Calculated properties

In3Rh2 (P-3m1) (at 4 GPa) was studied in DFT-PBEsol (remark: without LO-TO splitting), where its maximum zone-center phonon frequency (no LO-TO splitting) equals 214 1/cm.

Within N12, MgSc2InN (P4/mmm) (remark: without LO-TO splitting) is found to have a maximum zone-center phonon frequency (no LO-TO splitting) of 467 1/cm.

Within DFT-PBEsol, alpha-V2O5 (Pmmn) (-1.5% biaxial strain in the (100) plane) is found to have an ε(0) of 18.7. Experimentally, unstrained V2O5 (Pmmn) has a static permittivity of 13.84.

Within DFT (r2SCAN), BiInNb6 (Pm-3) is found to have a computed bandgap of 0.00 eV.